Simulation summary

* Ni2CuAl4 (space group R3m, #160): DFT (PBEsol) (remark: without LO-TO splitting) highest-frequency Γ mode without LO–TO splitting 372 1/cm